Calculated properties

crystal & space group & system & theory & remark & formation energy E_f [eV] \\
\hline
CaPd2Ag4 & I4/mmm & neutral Ag-on-Pd antisite, 28-atom cell, from the pure elements & PET-MAD-S 1.6 (machine-learned potential) & - & 0.33 \\
Ga7P4AsSb2 & Cm & neutral As_Sb (site 2 of 2), 28-atom simulation cell, with respect to the elemental phases & WC & doubtful: it includes the strain energy of another functional's geometry & -0.52 \\
MgFeSn2O6 & R3 & neutral Sn_Fe, 40-atom simulation cell, with respect to the elemental phases & r²SCAN+rVV10 & doubtful: it includes the strain energy of another functional's geometry & 0.66 \\
PdAl3 & Pnma & neutral Vac_Pd, 32-atom host supercell, Pd-rich regime & MACE-MPA-0 (machine-learned potential) & - & 2.49 \\